{"formula": "Ag₂ZrCl₆", "sg": "#148", "case": "(0001) surface, 5.8 Å thin film", "xc": "HSE12s", "calculated smallest direct gap [eV]": 4.144}
{"formula": "LLF", "sg": "#88", "xc": "OFR2", "calculated smallest direct gap [eV]": 7.154, "measured": "band gap = 11.0 eV (scheelite)"}
{"formula": "lithium hexafluorozirconate", "sg": "#162", "case": "(112̄0) surface, 10.0 Å thin film", "xc": "hybrid DFT (HSE06)", "calculated smallest direct gap [eV]": 8.076}
{"formula": "magnesium orthogermanate", "sg": "#55", "case": "(010) surface, 18.0 Å thin film", "xc": "hybrid DFT (HSE06)", "calculated smallest direct gap [eV]": 5.155, "measured": "Mg2GeO4 (spinel, Fd-3m): optical gap = 5.1 eV (film, spectroscopic ellipsometry)"}
{"formula": "In₂Al₂NP₃", "sg": "#156", "case": "(112̄0) surface, 5.8 Å thin film", "xc": "hybrid DFT (HSE06)", "calculated smallest direct gap [eV]": 2.026}
{"formula": "SrMg₅P₄", "sg": "#164", "case": "(112̄0) surface, 4.2 Å thin film", "xc": "HISS", "calculated smallest direct gap [eV]": 2.321}
{"formula": "TiO2-II", "sg": "Pbcn", "case": "(110) surface, 7.0 Å film", "xc": "HISS", "calculated smallest direct gap [eV]": 5.428, "measured": "bulk TiO2 (anatase, I41/amd): smallest direct gap = 3.5 eV"}
{"formula": "Cs₆AlSb₃", "sg": "#11", "case": "(010) surface, 6.4 Å thin film", "xc": "DFT (PBEsol)", "calculated smallest direct gap [eV]": 0.473}
{"formula": "ordered In₀.₅Al₀.₅Se", "sg": "#9", "case": "(010) surface, 8.7 Å thin film", "xc": "HISS", "calculated smallest direct gap [eV]": 2.890}
{"formula": "Sr2CuO2Br", "sg": "R-3m", "case": "(11-20) surface, 6.0 Å film", "xc": "SG4", "calculated smallest direct gap [eV]": 1.345}
{"formula": "ordered ZnS₀.₄Te₀.₆", "sg": "#119", "case": "(100) surface, 8.2 Å thin film", "xc": "hybrid DFT (HSE06)", "calculated smallest direct gap [eV]": 2.380}
{"formula": "gallium niobate", "sg": "#30", "case": "(010) surface, 4.7 Å thin film", "xc": "DFT (PBEsol)", "calculated smallest direct gap [eV]": 3.408}
{"formula": "CdZn3Se3Te", "sg": "P3m1", "case": "(11-20) surface, 6.2 Å film", "xc": "hybrid DFT (HSE06)", "calculated smallest direct gap [eV]": 2.760}
{"formula": "ZnAlAsS", "sg": "R3m", "case": "(11-20) surface, 5.9 Å film", "xc": "r2SCAN+rVV10", "calculated smallest direct gap [eV]": 1.495}
{"formula": "PbSn2Se2Te", "sg": "P3m1", "xc": "HISS+SOC", "calculated smallest direct gap [eV]": 0.389}
{"formula": "FeSeS", "sg": "P21/c", "case": "(010) surface, 5.5 Å film", "xc": "hybrid DFT (HSE06)", "calculated smallest direct gap [eV]": 2.263}
{"formula": "Cs₂AuH₅", "sg": "#107", "case": "(100) surface, 12.4 Å thin film", "xc": "HSEsol", "calculated smallest direct gap [eV]": 2.357}
{"formula": "ordered Hg₀.₇₅Zn₀.₂₅Te", "sg": "#121", "case": "(100) surface, 9.6 Å thin film", "xc": "hybrid DFT (HSE06)", "calculated smallest direct gap [eV]": 1.862}
{"formula": "MgSn₂O₃", "sg": "#59", "case": "2D form, 2 monolayers", "xc": "HSE06+D3", "calculated smallest direct gap [eV]": 2.563}
{"formula": "SnGe₂", "sg": "#141", "case": "(001) surface, H-capped slab of thickness 13.5 Å", "xc": "DFT (r2SCAN)", "calculated smallest direct gap [eV]": 0.497}
{"formula": "Sr₂LuBiO₆", "sg": "#14", "xc": "HSE12s+SOC", "calculated smallest direct gap [eV]": 4.421}
{"formula": "BiSb₅Se₆Te₃", "sg": "#8", "case": "2D form, 1 ML", "xc": "HSE06+D3(BJ)", "calculated smallest direct gap [eV]": 1.389}
{"formula": "Y₂Sc₂AlN₅", "sg": "#12", "case": "(100) surface, 14.1 Å thin film", "xc": "DFT (r2SCAN)", "remark": "doubtful: the gap is so narrow that the bands may be crossed or inverted", "calculated smallest direct gap [eV]": 0.081}
{"formula": "ordered HgS₀.₄Te₀.₆", "sg": "#119", "case": "(100) surface, 8.9 Å thin film", "xc": "HSEsol", "remark": "doubtful: the cells may differ in a second way, such as a distortion that only some of them made, so their differences needn't come from the stated change", "calculated smallest direct gap [eV]": 1.034}
{"formula": "Re₂SSe₂Te", "sg": "#2", "xc": "HSE06+D3", "calculated smallest direct gap [eV]": 1.636}
{"formula": "RbNaTlBi", "sg": "R3m", "case": "(11-20) surface, 5.3 Å film", "xc": "DFT (r2SCAN)", "calculated smallest direct gap [eV]": 0.996}
{"formula": "MgCu₂SiSe₃Te", "sg": "#8", "case": "(010) surface, 8.2 Å thin film", "xc": "DFT (PBEsol)", "calculated smallest direct gap [eV]": 1.616}
{"formula": "RbGeF₂Cl", "sg": "#11", "case": "(010) surface, 12.0 Å thin film", "xc": "HISS", "calculated smallest direct gap [eV]": 5.145}
{"formula": "ScInSe₂", "sg": "#166", "case": "(112̄0) surface, 5.8 Å thin film", "xc": "hybrid DFT (HSE06)", "calculated smallest direct gap [eV]": 1.509}
{"formula": "calcium carbonate-IIIb", "sg": "#2", "case": "(100) surface, 8.7 Å thin film", "xc": "HISS", "calculated smallest direct gap [eV]": 6.830}
{"formula": "AcOBr", "sg": "P4/nmm", "case": "(101) surface, 11.1 Å film", "xc": "DFT (r2SCAN)", "calculated smallest direct gap [eV]": 3.612}
{"formula": "Be₂CdSe₃", "sg": "#43", "case": "(010) surface, 5.8 Å thin film", "xc": "hybrid DFT (HSE06)", "calculated smallest direct gap [eV]": 3.216}